According to r2SCAN+rVV10, Ag2ZnBr2Cl2 (space group No. 31) has a mean electron effective mass of 0.34 m_e.
According to DFT-HSE06, CsF4 (space group P21/c) has a calculated band gap of 4.12 eV.
According to r2SCAN+U, Sr2Co2O5 (space group No. 123) has a distance to the next valence band of its spin of 0.34 eV.
At the DFT-r2SCAN level, SrMgIn2Al (space group No. 119) shows a volume of 26.3 Å³/atom.
At the r2SCAN shifted to the HSE06 gap level, Li2AgSiF8 (space group No. 65) shows a refractive index at 589 nm (along a) of 1.44, a refractive index at 589 nm (along b) of 1.97 and a refractive index at 589 nm (along c) of 1.53.
According to r2SCAN+rVV10 shifted to the HSE06 gap, CaYAuTe2Se (space group Cmcm) has a refractive index at long wavelengths of 3.07, an electronic permittivity of 9.43, a refractive index at 589 nm of 3.67, a birefringence at long wavelengths of 0.165, a birefringence at 589 nm of 0.230 and an onset of direct absorption at 1 per μm of 1.76 eV.
According to DFT-r2SCAN, Y8CP3S3 (space group No. 166) has a mean Bader charge (Y) of 1.69 e, a mean Bader charge (C) of -2.34 e, a mean Bader charge (P) of -2.06 e and a mean Bader charge (S) of -1.64 e.
At the DFT-r2SCAN level, HfCoRhAl (space group No. 216) shows a reflectance (450 nm) of 44 %, a reflectance (550 nm) of 45 %, a reflectance (633 nm) of 44 % and a reflectance (650 nm) of 44 %.
According to DFT-r2SCAN, In2Sn (space group No. 12) has a volume of 27.3 Å³/atom.
According to DFT-r2SCAN, YPd4In8 (space group No. 139) has a colour CIELAB (L*) of 82, a colour CIELAB (a*) of -1, a colour CIELAB (b*) of 2 and a colour CIELAB (C*) of 2.
At the DFT-HSE06 level, PtInF6 (space group C2/m) shows a calculated least direct gap of 3.27 eV.
At the r2SCAN+rVV10 level, C24H26N8 (space group No. 2) shows a distance to the next valence band of 0.00 eV.